DFT results

Compound  Space group  Case  Functional  Remark  Result
tetragonal Pt4AgCu5  P4/mmm  (101) slab, film thickness 8.1 Å  PET-MAD-S 1.6 (machine-learned potential)  -  surface energy per unit area 1.88 J/m^2
MnPt3Cu  Cmcm  (010) surface, 9.2 Å film  HSE12s  not the ground state  work function Φ 5.64 eV